DFT results

crystal  space group  method  heat of formation [eV/atom]
CI3F3Ge  C2/m  rVV10  -1.08